DFT results

| Formula | Symmetry | Case | Theory | Remark | Result | measured |
|---|---|---|---|---|---|---|
| RbNaLiAsCl$_6$ | R3, rhombohedral | - | HSE06 hybrid DFT | - | enthalpy of mixing ΔH$_{mix}$ from the R$\bar{3}$ end members RbLi$_2$AsCl$_6$ and RbNa$_2$AsCl$_6$ 4.800 meV per atom | - |
| Sc2C | P-3m1 | Li substituting for Sc, 1 in 18 | DFT-LDA | doubtful: it includes the strain energy of another functional's geometry | energy of substitution 1.45 eV | - |
| Ba$_2$SrIn$_2$As$_4$(010) surface | C2/m, monoclinic | 8.7 Å thin film | DFT (PBEsol) | - | E$_{vac}$ − E$_{VBM}$ 3.14 eV | - |
| TaNb$_3$Ru | Cm, monoclinic | - | HISS | - | density of states N(E) averaged over approximately E$_F$ ± 0.4 eV 0.554 states/eV per atom | - |
| H3CuZnO3Cl | P21/m | neutral H vacancy (site 1 of 2), 36-atom cell | r2SCAN+D3(BJ) | - | total spin moment m$_s$ of the cell 3 Bohr magnetons; maximum local spin moment 0.691 Bohr magnetons | - |
| K$_2$SrZn$_2$S$_4$ | C2/m, monoclinic | neutral Va$_{\mathrm{K}}$, periodic cell with 27 atoms | DFT (PBEsol) | doubtful | total spin moment m$_s$ of the cell 0.329 Bohr magnetons; maximum local spin moment 0.037 Bohr magnetons | - |
| GeSiCSn(100) surface | Pmm2, orthorhombic | 12.6 Å thin film | r2SCAN meta-GGA | - | surface energy 0.71 J/m2 | - |
| IrB | P4/nmm, tetragonal | - | OFR2 | - | calculated electronic band gap 0.00 eV | - |
| NbRhNi2 | Pmmn | - | HSE06 hybrid DFT | doubtful: it includes the strain energy of another functional's geometry | formation enthalpy -0.38 eV/atom | - |
| Ag5Al | Cm | Sn substituting for Al, 1 in 6 | HSE06 hybrid DFT | - | density of states N(E) averaged over approximately E$_F$ ± 0.4 eV 0.223 states/eV per atom | - |
| delafossite LaCuO$_2$ | - | Na$_{\mathrm{Cu}}$, 1/8 substitution | HSE06 hybrid DFT | - | calculated largest E$_g$ near the Fermi energy 3.932 eV; calculated HOMO-LUMO energy gap ΔE$_{HL}$ 3.932 eV | - |
| Ag$_3$ZnAl$_6$ | P$\bar{3}$m1, trigonal | neutral Al$_{\mathrm{Ag}}$ (site 2 of 2), periodic cell with 40 atoms | HSE06 hybrid DFT | - | density of states N(E) averaged over approximately E$_F$ ± 0.4 eV 0.279 states/eV per atom | - |
| V2NbTa2C5 | R-3m | Ge substituting for C (next to 3 Nb and 3 V), 1 in 20 | r2SCAN meta-GGA | doubtful: the cells may differ in a second way, such as a distortion that only some of them made, so their differences needn't come from the stated change | density of states N(E) averaged over approximately E$_F$ ± 0.4 eV 0.349 states/eV per atom | - |
| Ba$_2$MgAu | P4/mmm, tetragonal | - | PET-OMat-S (machine-learned potential) | - | formation enthalpy -0.36 eV/atom | - |
| Cs$_4$AuHCl$_2$ | P2/m, monoclinic | Te$_{\mathrm{Cl}}$ (site 1 of 2), 1/8 substitution | HISS | - | calculated largest E$_g$ near the Fermi energy 2.080 eV; calculated HOMO-LUMO energy gap ΔE$_{HL}$ 1.373 eV; total spin moment m$_s$ of the cell 1 Bohr magnetons; maximum local spin moment 0.807 Bohr magnetons | - |
| CaSeO4 | I41/a | - | r2SCAN meta-GGA | - | cell length a 5.069 Å; lattice parameter c 11.63 Å | a = 5.047, c = 11.664 Å (tetragonal) |